Calculated properties

β-Li3N (P63/mmc) was studied in r2SCAN, where its hole mass (harmonic mean over directions) equals 1.242 m_e. monoclinic C4H4O2 (P21) was studied in HLE17 (remark: doubtful), where its hole mass (harmonic mean over directions) equals 3.591 m_e. spinel ZnGa2O4 (Fd-3m) (+1.6% uniaxial strain along [001], other dimensions held) was studied in vdW-DF3-opt1 (remark: doubtful), where its hole mass (harmonic mean over directions) equals 1.649 m_e. Within r2SCAN+rVV10, orthorhombic As2S3 (Pnma) (on the lattice of As2Se3) is found to have a hole mass (harmonic mean over directions) of 1.628 m_e. CsMg2Cd2As3 (P-4m2) was studied in PBEsol, where its hole mass (harmonic mean over directions) equals 0.242 m_e, its shear modulus (Hill average) equals 18.64 GPa, its Young's modulus (Hill average) equals 46.30 GPa, its elastic constant C11 equals 77.60 GPa and its elastic constant C12 equals 14.26 GPa. monoclinic Sc2SSe2 (C2/m) was studied in AM05, where its hole mass (harmonic mean over directions) equals 0.372 m_e. Within mBJ, rhombohedral NaBiTi2O6 (sodium bismuth titanium oxide) (R3) (-2.4% biaxial strain in the (0001) plane) is found to have a hole mass (harmonic mean over directions) of 2.523 m_e. monoclinic NiN4H6O4 (C2/m) (at 2 GPa) was studied in r2SCAN+rVV10 (remark: doubtful), where its hole mass (harmonic mean over directions) equals 7.202 m_e. delafossite CuGaO2 (R-3m) (+3.38% shear strain between [1-100] and [0001]) was studied in PBEsol+D3 (remark: doubtful), where its hole mass (harmonic mean over directions) equals 1.012 m_e. Cs6TaNbTe8 (P-43m) was studied in r2SCAN, where its hole mass (harmonic mean over directions) equals 1.144 m_e and its median energy of the optical transitions equals 4.616 eV. Within rSCAN, rhombohedral LiCa2AgCl6 (lithium calcium silver chloride) (R3) (+2% biaxial strain in the (0001) plane, other dimensions held) is found to have a hole mass (harmonic mean over directions) of 3.328 m_e. orthorhombic InTaO4 (indium tantalum oxide) (Cmcm) (-2.4% biaxial strain in the (001) plane, other dimensions held) was studied in PBEsol, where its hole mass (harmonic mean over directions) equals 1.418 m_e, its energy relative to the unstrained cell equals 10.44 meV/atom and its mean in-plane stress, positive in tension equals -4.824 GPa. triclinic C10H7I2NO3S (P-1) was studied in r2SCAN+D3(BJ) (remark: doubtful), where its hole mass (harmonic mean over directions) equals 4.185 m_e. orthorhombic Sr2Ta2O7 (strontium tantalum oxide) (Cmc21) (+1.5% uniaxial strain along [010]) was studied in PBEsol (remark: doubtful), where its hole mass (harmonic mean over directions) equals 1.825 m_e. K2Ge2Se5 (P21/c) was studied in PBEsol+D3 (remark: doubtful), where its hole mass (harmonic mean over directions) equals 4.598 m_e. Within mBJ, rhombohedral Ba2SrTa2O8 (barium strontium tantalum oxide) (R-3m) (remark: doubtful) is found to have a hole mass (harmonic mean over directions) of 3.432 m_e. GaS (Pnnm) was studied in PBEsol, where its hole mass (harmonic mean over directions) equals 0.647 m_e, its shear modulus (Hill average) equals 23.80 GPa and its Young's modulus (Hill average) equals 56.25 GPa. Within TPSS, orthorhombic HfO3 (hafnium oxide) (Cmcm) (+1% biaxial strain in the (010) plane) (remark: doubtful) is found to have a hole mass (harmonic mean over directions) of 3.207 m_e. Within GLLB-SC, tetragonal ZnGaAlS4 (zinc gallium aluminum sulfide) (I-4) (at 0.5 GPa) is found to have a hole mass (harmonic mean over directions) of 0.577 m_e. trigonal PtSrTeO6 (P312) was studied in mBJ, where its hole mass (harmonic mean over directions) equals 4.227 m_e. orthorhombic ZrLi3NaSe2S2 (Cmm2) was studied in PBEsol (remark: doubtful), where its hole mass (harmonic mean over directions) equals 1.770 m_e. 1T-PtS2 (P-3m1) (+2.25% shear strain between [11-20] and [0001]) was studied in TASK (remark: doubtful), where its hole mass (harmonic mean over directions) equals 0.537 m_e. Within mBJ, orthorhombic SnPbTi2O6 (tin lead titanium oxide) (Amm2) (remark: doubtful) is found to have a hole mass (harmonic mean over directions) of 0.613 m_e. Within r2SCAN+rVV10, tetragonal KLiCrO4 (potassium lithium chromium oxide) (I-4) (+2% biaxial strain in the (001) plane) (remark: doubtful) is found to have a hole mass (harmonic mean over directions) of 6.519 m_e.